First-principles data

Mn_i (intralayer) in free-standing monolayer 2H-WS₂ was studied in r2SCAN+rVV10 (remark: the same atoms are lower as another defect; such values missed their lab check), where its (−1/−2) double acceptor level above the valence band equals 2.56 eV, its (−1/−2) double acceptor level below the conduction band equals -0.58 eV and its absolute (-1/-2) transition level (vacuum level = 0) equals -3.39 eV.

the gas-phase dissociative ionization e⁻ + HfEtCl3 → HfCl3 + C2H5⁺ + 2 e⁻ was studied in B2GP-PLYP-D3(BJ)//ωB97X-D3(BJ) (remark: not checked against measurements), where its thermochemical threshold Eth(0 K) equals 11.28 eV.

α-cristobalite SiO2(101) with 4.9 single silanols per nm², after replacing 4.9 OH per nm² by Cl (1.63 nm² cell) was studied in r2SCAN+rVV10, where its energy of the slab's highest occupied electronic state, with the vacuum level at zero equals -8.56 eV and its LUMO level of the slab relative to vacuum equals -1.79 eV.

Within r²SCAN, Mo_Ta in a-Ta₄N (averaged over sites) (remark: not checked against measurements; a learned potential made the glass; some hops differ from the host atom's; sites were chosen for an easy hop of the host's atom) is found to have an attractive interaction energy with a neighbouring Ta vacancy (negative if repulsive) of -0.13 eV and an activation energy of the vacancy hop relative to that of Ta itself (difference in barriers minus vacancy binding) of 0.43 eV.

Within HSE06 on r2SCAN+rVV10 geometries, zinc blende Al0.75Sc0.25N with Ca on 2.08% of the cation sites and Zr on 2.08% of the cation sites (stress-free, one quasi-random Al34Sc12ZrCaN48 cell) (remark: not checked against measurements) is found to have a ΔEv relative to wurtzite (anion alignment) of 0.28 eV and a LUMO level relative to the wurtzite phase's LUMO, aligned at the anions of -0.94 eV.

the AlH(CH₃)Cl* → Al(CH₃)Cl* + H* step on the Al-terminated γ-TiAl(110) slab was studied in harmonic transition-state theory on optB88-vdW//rev-vdW-DF2 (remark: the same calculation in rev-vdW-DF2 missed its lab check on barriers), where its log10 kf(200 °C) in s⁻¹ equals 12.9, its log10 kf(300 °C) in s⁻¹ equals 13.0, its log10 kf(400 °C) in s⁻¹ equals 13.1, its log10 of the reverse rate constant in s⁻¹ at 300 °C, per site at unit coverages equals 8.8 and its common logarithm of the reaction probability per molecule striking the surface from the gas at 300 °C equals 0.0.

Within ωB97M-V//ωB97X-D3(BJ), the vapor-phase conversion of Rh(CH₂CHCH₂)(CO) into RhH(CH₂CHCH₂)(OH)(CO) via H₂O oxidative addition (remark: this method missed its lab check on activation energies) is found to have a ΔH‡(298 K) relative to separated reactants on the singlet surface of 48.3 kJ mol⁻¹.

the gas-phase protolysis RhCp(CO)2 + HCl → RhCl(CO)2 + CpH was studied in PW6B95-D3(BJ)//ωB97X-D3(BJ) (remark: the same calculation in ωB97M-V missed its lab check on transition metals' reaction enthalpies), where its heat of reaction ΔH at 298 K equals 99.8 kJ mol⁻¹.

the Cl⁻ + SeCl₃⁺ ion-pair channel of gas-phase SeCl₄ under electron impact was studied in ωB97M-V//ωB97X-D3(BJ) (remark: not checked against measurements), where its thermochemical threshold Eth(0 K) equals 6.28 eV.

The reaction H* + H* → H2(g) (recombinative desorption) with one atom from each of two neighbouring top atoms that aren't dimerised (GeH-H and GeH-H) on H-covered Si(001)-2×1, with its top three layers of Ge (2.36 nm² simulation cell) was studied in transition-state theory on RPBE//r2SCAN+rVV10 (remark: r2SCAN+rVV10 missed its lab check on barriers; a lower path may exist), where its log10 k (k in s⁻¹) at 400 °C equals 1.2, its log10 k (k in s⁻¹) at 600 °C equals 4.6, its log10 k (k in s⁻¹) at 800 °C equals 6.7 and its log10 k (k in s⁻¹) at 1000 °C equals 8.1.

Within PBE0-D3(BJ)//ωB97X-D3(BJ), the gas-phase dissociative ionization e⁻ + P(vinyl) → P + C2H3⁺ + 2 e⁻ (remark: not checked against measurements) is found to have a thermochemical threshold Eth(0 K) of 12.34 eV.

A Si atom (in C2H7NSi; bonded to H and N, and to 2 Ru and Al of the surface) of reacted SiH3(NMe2) (split into C2H7NSi (on Al and Ru) and 2 × H (on Ru)) on bare RuAl(110) (coverage 1.00 per nm²) was studied in RPBE ΔSCF on r2SCAN+rVV10 geometries (remark: its lab check passed, but had no case like this; other products may be lower), where its BE(Si 2p3/2) relative to the Fermi edge with single-line experimental calibration equals 99.32 eV.

the reaction CHCHCHCHCHCHCHCH* + O* → CHCHCHCHCHCHCCH* + OH* on Cu(111) was studied in rev-vdW-DF2, where its carbon-hydrogen distance in the activated complex (bond being broken) equals 1.38 Å, its H···O distance in the TS geometry (bond making) equals 1.25 Å, its modulus of the imaginary harmonic frequency of the transition structure on a rigid slab equals 1509 cm⁻¹, its q_Bader(ads) at the TS equals -1.76 e and its zero-point vibrational energy correction to the forward reaction barrier equals -0.17 eV.

monoclinic (P21/c) HfO2 with Y on 6.25% of the cation sites and compensating vacancies on 1.56% of the O sites (clamped to the polar phase's (111) plane at +2% biaxial strain, in its own lowest orientation, one quasi-random Hf30Y2O63 cell) was studied in r²SCAN (remark: not checked against measurements), where its direction-averaged clamped-strain static permittivity equals 18.5, its ε⊥ at constant strain (long axis ≈55°, twofold axis ≈55° to the film normal, normal within the obtuse monoclinic angle) equals 19.1, its mean optical dielectric constant equals 4.62, its smallest principal value of εr^S (static) equals 15.6, its middle eigenvalue of the static dielectric tensor at fixed strain equals 19.4 and its highest principal static k value at fixed strain equals 20.6.

Ru(10-10) with one top-layer Ru atom replaced by Ta was studied in rev-vdW-DF2, where its h_Ta above the clean-surface top atomic plane equals 0.11 Å, its off-site displacement of Ta equals 0.11 Å, its nearest Ta–Ru separation equals 2.65 Å, its net Bader charge of Ta equals 1.03 e and its maximum atomic displacement d_max in the host equals 0.08 Å.

Within r2SCAN-D4//ωB97X-D3(BJ), the gas-phase ion-pair formation e⁻ + InEt2 → InEt⁺ + C2H5⁻ + e⁻ (remark: not checked against measurements) is found to have a thermochemical threshold Eth(0 K) of 8.11 eV.